According to DFT (PBE), InAlO3 (R3) has a crystal density of 5.627 g/cm^3, a mean nearest-neighbour distance of 1.974 Å, a unit-cell parameter a of 5.305 Å and a c-axis length of 13.79 Å.
At the PET-MAD-S 1.6 (machine-learned potential) level, GaAl2N3 (P3m1) ((0001)-plane biaxial strain: +0.5%) shows a V/N of 11 Å³ per atom.
According to DFT (PBE), Al2GaNP2 (P3m1) (at 1.5 GPa) has a unit-cell parameter a of 3.662 Å, a c-axis length of 8.978 Å, a crystal density of 3.180 g/cm^3, a mean nearest-neighbour distance of 2.144 Å, a d_min(Ga–first shell) of 2.188 Å and a d_max from Ga to its first coordination shell of 2.349 Å.
According to DFT (PBEsol), TiPtTe4 (P2/m) has a D(E) averaged from about 0.2 eV below to about 0.2 eV above EF of 0.600 states/eV per atom and a maximum site-projected spin moment of 0.001 μ_B.